| Crystal | Space group | Case | Theory | Remark | Energy relative to the Cm order with 37% unlike pairs [meV/atom] |
|---|---|---|---|---|---|
| MgCd3ZnS3Se2 | P1 | P1 order with 45% unlike pairs | HISS | doubtful: it includes the strain energy of another functional's geometry | -8.219 |
| monoclinic Al₂As₅B₂In | C2 | Cm ordered phase, 53% dissimilar pairs | HSE | - | -7.412 |
| triclinic BrClFr₅I₃ | P1 | P1 ordered phase, 40% dissimilar pairs | r²SCAN | - | 0.066 |